Calculations on Co2AgAl [P3m1] (+1% uniaxial strain along [1-100]) with SevenNet-l3i5 (machine-learned potential) (remark: without LO-TO splitting) yield a maximum zone-center phonon frequency (no LO-TO splitting) of 307 cm^-1.